According to r2SCAN, neutral Va_Sr in tetragonal SrY₃Zn₄ in No. 123 (32-atom cell, chemical potentials of the pure elements) has an energy of formation of 1.8 eV. At the r2SCAN+D3(BJ) level, neutral Liᵢ in monoclinic Ga₅BAs₆ in No. 8 (72-atom cell, chemical potentials of the pure elements) (remark: doubtful) shows an energy of formation of 0.1 eV. According to r2SCAN+D3(BJ)-ATM+SOC, a neutral Sc vacancy (site 1 of 2) in MgSc4In3 in Pmma (32-atom cell, from the pure elements) (remark: doubtful: it includes the strain energy of another functional's geometry) has an energy of formation of 1.7 eV. According to PBEsol, neutral Va_O (site 3 of 4) in rhombohedral Sr₃Al₂Hf₃O₁₂ in No. 146 (40-atom cell, chemical potentials of the pure elements) has an energy of formation of 6.4 eV. At the GAM level, neutral Va_Ti (site 1 of 2) in monoclinic Cu₂Ti₃O₈ in No. 12 (26-atom cell, chemical potentials of the pure elements) (remark: not the ground state; doubtful: it includes the strain energy of another functional's geometry) shows an energy of formation of 10.5 eV. According to HSE06, a neutral Rh-on-Al antisite (14-fold site) in Rh3Ni3Cu2Al8 in P4/mmm (32-atom cell, from the pure elements) (remark: doubtful: it includes the strain energy of another functional's geometry) has an energy of formation of 1.4 eV. At the vdW-DF3-opt1 level, a neutral Zr vacancy (site 2 of 3) in Zr3TiC2Sn2 in P3m1 (32-atom cell, from the pure elements) (remark: doubtful: it includes the strain energy of another functional's geometry) shows an energy of formation of 4.3 eV. According to SOGGA, neutral Va_Pt in tetragonal TiCo₂Pt in No. 123 (32-atom cell, chemical potentials of the pure elements) (remark: doubtful: it includes the strain energy of another functional's geometry) has an energy of formation of 3.9 eV. At the PBEsol level, neutral Arᵢ in trigonal AuAg in No. 164 (36-atom cell, Au-rich growth conditions) shows an energy of formation of 7.5 eV. At the r2SCAN+SOC level, a neutral Sn vacancy in YAl4Sn in F-43m (48-atom cell, from the pure elements) shows an energy of formation of 0.9 eV. At the HSE06 level, neutral Hᵢ in monoclinic K₂RuF₂Cl₄ in No. 12 (36-atom cell, chemical potentials of the pure elements) (remark: doubtful: it includes the strain energy of another functional's geometry) shows an energy of formation of 2.4 eV. According to SCAN+rVV10, a neutral Ba vacancy in Ba2RuH6 in Fm-3m (36-atom cell, from the pure elements) has an energy of formation of 6.3 eV.